Computed values

Crystal & Space group & Method & Result \\
\hline
Pd5AuSn4 & Immm & r2SCAN & Bader partial charge averaged over Pd sites -0.46 e; Bader partial charge averaged over Au sites -0.57 e; Bader partial charge averaged over Sn sites 0.71 e \\
PdAgAuBi & F$\bar{4}$3m, cubic & r2SCAN & Bader partial charge averaged over Pd sites -0.28 e; Bader partial charge averaged over Ag sites 0.15 e; Bader partial charge averaged over Au sites -0.48 e; Bader partial charge averaged over Bi sites 0.61 e \\
MgGe$_{4}$V$_{2}$O$_{12}$ & P1, triclinic & r2SCAN+U & calculated band gap 1.67 eV \\
TlCoUS$_{3}$ & Cmcm, orthorhombic & HSE06 & calculated direct band gap 1.95 eV \\